We ran rev-vdW-DF2 on monoclinic AsKSSe (Cc) and found that its density ρ is 3.17 g/cc and its ΔE vs. competing phases is 2 meV per atom. We ran r²SCAN on rhombohedral Pd3Zn4 (R-3) and found that its density ρ is 9.85 g/cc, its ΔE vs. competing phases is 28 meV per atom, its atomisation energy per atom is 3.10 eV per atom and its electronic DOS g(EF) is 0.27 per eV per atom. When orthorhombic CaCoLu4O8 (Pmc21) is calculated with r²SCAN+U, the density ρ is 8.76 g/cc and the ΔE vs. competing phases is 91 meV per atom. We ran HSE06+D3 on rhombohedral Ga3KPt2 (R-3m) and found that its density ρ is 8.24 g/cc and its ΔE vs. competing phases is 217 meV per atom. When orthorhombic C4CrSc2Ti (Immm) is calculated with PBE, the density ρ is 4.56 g/cc, the atomisation energy per atom is 6.57 eV per atom and the electronic DOS g(EF) is 0.37 per eV per atom. In the lab, ZnWO4 (P2/c) shows a density of 7.8 g/cm³ (experimental density). When ZnWO4 (P2/c) is calculated with PBE, the density ρ is 7.61 g/cc, the ΔE vs. competing phases is -9 meV per atom and the atomisation energy per atom is 5.59 eV per atom. When tetragonal CuNiO4Sr2 (I4/mmm) is calculated with r²SCAN+U, the density ρ is 5.79 g/cc, the ΔE vs. competing phases is 131 meV per atom and the electronic DOS g(EF) is 0.06 per eV per atom. We ran r²SCAN on cubic BeRu2Si (Fm-3m) and found that its density ρ is 8.63 g/cc, its ΔE vs. competing phases is -17 meV per atom, its atomisation energy per atom is 5.83 eV per atom and its electronic DOS g(EF) is 0.63 per eV per atom. We ran r²SCAN on tetragonal FeO6Sb2 (P42/mnm) and found that its density ρ is 6.36 g/cc, its ΔE vs. competing phases is 12 meV per atom, its atomisation energy per atom is 4.53 eV per atom and its electronic DOS g(EF) is 0.18 per eV per atom. We ran PBE on monoclinic BaCs2I6V (P21/c) and found that its density ρ is 4.28 g/cc, its ΔE vs. competing phases is 52 meV per atom and its atomisation energy per atom is 2.94 eV per atom. We ran r²SCAN+rVV10 on tetragonal F8GeRe (P4/mbm) and found that its density ρ is 5.80 g/cc and its atomisation energy per atom is 4.26 eV per atom. We ran r²SCAN on rhombohedral Pt4Ti3 (R-3) and found that its density ρ is 13.96 g/cc, its ΔE vs. competing phases is 55 meV per atom, its atomisation energy per atom is 6.21 eV per atom and its electronic DOS g(EF) is 0.66 per eV per atom. When ThMgCo4 (F-43m) is calculated with r²SCAN, the density ρ is 9.14 g/cc, the ΔE vs. competing phases is 73 meV per atom, the atomisation energy per atom is 4.43 eV per atom and the electronic DOS g(EF) is 1.43 per eV per atom. We ran r²SCAN on orthorhombic AlLu2Pt2 (Immm) and found that its density ρ is 12.90 g/cc, its ΔE vs. competing phases is 66 meV per atom, its atomisation energy per atom is 5.96 eV per atom and its electronic DOS g(EF) is 0.50 per eV per atom. When monoclinic tantalum dinitride (P21/c) is calculated with r²SCAN, the density ρ is 11.50 g/cc, the ΔE vs. competing phases is 324 meV per atom and the atomisation energy per atom is 6.65 eV per atom. We ran r²SCAN on cubic silver hexafluorotantalate (Fm-3m) and found that its density ρ is 4.05 g/cc, its ΔE vs. competing phases is 16 meV per atom and its atomisation energy per atom is 4.96 eV per atom.